crystal, space group, method, result
TaV3Ru6, P21/m, r2SCAN meta-GGA, bulk modulus B 272 GPa
LiIn2Al2As3Te2, I-4m2, r²SCAN+rVV10, shear modulus of elasticity 22 GPa; modulus of elasticity 57 GPa